{"formula": "wurtzite AlN", "case": "substitutional Mo impurity at the Al site (Mo(Al)), charge +1, spin 1, about C3v symmetry, nucleus: Al with 4 N at 1.87 to 1.91 Å, 3.18 Å from the atom with the most spin, mean of 6 alike", "xc": "HSE06", "quadrupole coupling eQVzz/h of ²⁷Al [MHz]": 3.65, "field-gradient asymmetry η": 0.87, "net spin on the atom (in its Voronoi cell) [electrons]": 0.009, "net s spin on the atom (in its PAW sphere) [electrons]": 0.002, "net p spin on the atom (in its PAW sphere) [electrons]": 0.004, "net d spin on the atom (in its PAW sphere) [electrons]": 0.001}